Calculated properties

amorphous InGaZnO4 of low density (5.24 g/cm³), Zn atom (neighbours O at 1.86, 1.94, 2.14 and 2.17 Å; H at 1.76 Å; nearest metal Zn at 2.87 Å; 1.76 Å from the defect) at interstitial H (charge 0; as H on metal; nearest metals Zn at 1.8 Å, Ga at 3.1 Å, Zn at 3.2 Å, In at 3.2 Å and In at 3.3 Å)
functional: DFT (r2SCAN)
remark: a learned potential made the glass; the isotropic part lacks core polarization; this form is never the stable one in HSE06
contact hyperfine coupling to the Zn-67 nucleus: -91.0 MHz
smallest-magnitude principal value of the ⁶⁷Zn hyperfine tensor: -71.0 MHz
⁶⁷Zn HFC tensor principal value of intermediate magnitude: -91.0 MHz
largest-magnitude principal value of the ⁶⁷Zn hyperfine tensor: -111 MHz